Computed values

Crystal, Space group, Case, Functional, Remark, Log10 of the solubility in F atoms per host atom (100 °C), Log10 of the solubility in F atoms per host atom (400 °C), Log10 of the solubility in F atoms per host atom (800 °C)
orthorhombic Mo2C (dimolybdenum carbide), "Pbcn, No. 60", "F_i center, in equilibrium with HF and H2 at 1 bar each, compound phases excluded", RPBE on rescaled r2SCAN geometries, not checked against measurements, -55.3, -32.6, -22.0